Computed values

Calculations on half-Heusler TiPtGe with r2SCAN's bands fitted to HSE06's (with spin-orbit coupling) yield an energy gap Eg of the band structure used, at the HSE06+SOC level of 1.52 eV.
Calculations on TiGaAl2 (P4/mmm) with r2SCAN meta-GGA yield a bulk elastic modulus of 115 GPa.
With r2SCAN+rVV10, we obtain for hexagonal Th5Sn4 (P6_3/mcm, no. 193) a ΔHf of -0.69 eV atom⁻¹.
With HSE06 hybrid DFT, we obtain for trigonal InGeTe3 (P-31m, no. 162) a calculated E_gap of 0.79 eV.